| compound | system | theory | shortest bond from adsorbate O to surface Ru [Å] | shortest bond from adsorbate C to surface Ru [Å] | longest O-C bond length within the adsorbate [Å] | O-H bond length within the adsorbate [Å] |
|---|---|---|---|---|---|---|
| COOH adsorbed on Ru(0001) precovered with 1.3 (Cp) per nm² | 1.59 nm² cell | rev-vdW-DF2 | 2.18 | 2.02 | 1.35 | 0.98 |